We ran DFT (PBEsol) on CuCo2O3 in P3m1 (at 16 GPa) and found that its N(E) within ~0.2 eV of EF is 0.833 states/eV per atom and its largest on-site spin moment is 1.952 μB. When Ga3ScO6 in R3 is calculated with GFN1-xTB (tight binding), the bulk modulus is 127 GPa.